{"formula": "SrPbZr3O8", "sg": "Cm", "xc": "MACE-MPA-0 (machine-learned potential)", "G_H [GPa]": 33.39, "E_VRH [GPa]": 89.56, "highest zone-center phonon frequency of the computed cell [cm^-1]": 588.8, "mixing energy relative to Sr2Zr3O8 and Pb2Zr3O8 in the C2/m structure [meV per atom]": -0.930, "Poisson's ratio (Voigt–Reuss–Hill average)": 0.341, "polycrystalline P-wave velocity [km s⁻¹]": 5.019}
{"formula": "Hf4MoC5", "sg": "#166", "case": "C_i^×, 30-atom supercell, elemental reference states", "xc": "PET-OMat-S (machine-learned potential)", "formation energy E_f [eV]": 4.0}
{"formula": "Hf4ZrC2N3", "sg": "C2/m", "case": "(100) surface, 9.3 Å film", "xc": "DFT-r2SCAN", "DOS within ~0.2 eV of E_F [states/eV per atom]": 0.316}
{"formula": "(001) epsilon-Au3In surface", "case": "10.3 Å thick", "xc": "DFT-PBEsol", "surface energy γ [J/m^2]": 0.8}
{"formula": "Pt5Au4", "sg": "I4/mmm", "case": "neutral Pt-on-Au antisite, 27-atom cell", "xc": "DFT-PBEsol", "remark": "doubtful", "DOS within ~0.4 eV of E_F [states/eV per atom]": 1.059}
{"formula": "Mg2CdZnSe4", "sg": "#8", "xc": "MACE-MPA-0 (machine-learned potential)", "cell volume per atom [Å3/atom]": 27}
{"formula": "silver(I) selenate (Ag2SeO4)", "sg": "#70", "xc": "DFT-PBEsol", "remark": "doubtful: it relaxed to a cell whose proportions differ from the given one's by over 8%", "theoretical E_g [eV]": 0.3}
{"formula": "TiTa3Co8", "sg": "P-4m2", "xc": "PBEsol+DMFT", "largest lasting magnetic moment of any d shell in the paramagnetic regime [Bohr magnetons]": 0.289, "largest instantaneous d-shell moment m_inst [Bohr magnetons]": 1.621}
{"formula": "RbK2LaBr6", "sg": "#146", "case": "K_i^×, 40-atom supercell, elemental reference states", "xc": "PET-OMat-S (machine-learned potential)", "formation energy E_f [eV]": -1.1}
{"formula": "Zr5ScSn2", "sg": "I4/mmm", "xc": "PET-MAD-S 1.6 (machine-learned potential)", "cell volume per atom [Å3/atom]": 22}
{"formula": "WMo2Co2", "sg": "I4mm", "xc": "mBEEF", "DOS within ~0.2 eV of E_F [states/eV per atom]": 0.428, "spin polarisation of the electronic states near the Fermi level [%]": -37.49, "largest single-site spin moment (m_max) [Bohr magnetons]": 1.150}
{"formula": "Cd6ZnS7", "sg": "#22", "case": "Hg_Cd (site 1 of 3), 1 out of 12", "xc": "DFT-HSE06", "theoretical largest energy gap near the Fermi level [eV]": 2.039, "theoretical highest occupied to lowest unoccupied eigenvalue gap [eV]": 2.039}
{"formula": "SrZnSi", "sg": "P63/mmc", "case": "neutral C interstitial, 24-atom cell", "xc": "r2SCAN+SOC", "remark": "doubtful: the average over energy may be far from the value at the Fermi level itself, and can even change the other way", "DOS within ~0.4 eV of E_F [states/eV per atom]": 0.246}
{"formula": "calcium dichloride (CaCl2)", "sg": "#136", "experiment": "CaCl2 (CaCl2 type, Pnnm): formation enthalpy = -796 kJ/mol", "xc": "DFT-HSE06", "ΔH_f [eV atom⁻¹]": -2.6}
{"formula": "triiron boride (Fe3B)", "sg": "#62", "case": "(010) face, 16.3 Å thick", "xc": "MACE-MPA-0 (machine-learned potential)", "surface energy γ [J/m^2]": 3.1}
{"formula": "K2HF", "sg": "P4/mmm", "case": "Sr substituting for K (next to 4 F and 2 H), 1 in 16", "xc": "DFT-PBEsol", "ΔE_sub [eV]": 0.7}
{"formula": "(100) In8Sn3 surface", "sg": "#12", "case": "5.1 Å thick", "xc": "DFT-PBEsol", "surface energy γ [J/m^2]": 0.5}
{"formula": "PdAg3", "sg": "#59", "case": "Ag_Pd^×, 32-atom cell, Pd-rich growth conditions", "xc": "DFT-r2SCAN", "formation energy E_f [eV]": 0.3}
{"formula": "PdGeS2Se", "sg": "#12", "case": "P_S (2-fold site), 1 out of 12", "xc": "DD-r2SCANH", "theoretical largest energy gap near the Fermi level [eV]": 1.556, "theoretical highest occupied to lowest unoccupied eigenvalue gap [eV]": 1.556, "net spin magnetisation per cell [Bohr magnetons]": 1, "largest single-site spin moment (m_max) [Bohr magnetons]": 0.476}
{"formula": "Pt2Ni2Cu5Al", "sg": "C2", "xc": "DFT-PBEsol", "Debye temperature from elastic wave velocities [K]": 342.9}
{"formula": "CuInGa4O8", "sg": "#216", "case": "v_O^× (next to 1 Cu and 3 Ga), 28-atom host supercell", "xc": "DFT-HSE06", "net spin magnetisation per cell [Bohr magnetons]": 0.000, "largest single-site spin moment (m_max) [Bohr magnetons]": 0.000}
{"formula": "Zr2Ni3Sn2", "sg": "#160", "xc": "DFT-r2SCAN", "cell volume per atom [Å3/atom]": 17}
{"formula": "SnGeSiC7", "sg": "Cm", "xc": "PET-MAD-S 1.6 (machine-learned potential)", "transverse acoustic velocity v_T in polycrystalline form [km s⁻¹]": 5.705, "Debye temperature from elastic wave velocities [K]": 884.0}
{"formula": "AgAl2Te4", "sg": "#111", "case": "N_i^×, 28-atom host supercell", "xc": "DFT-r2SCAN", "DOS within ~0.4 eV of E_F [states/eV per atom]": 0.360}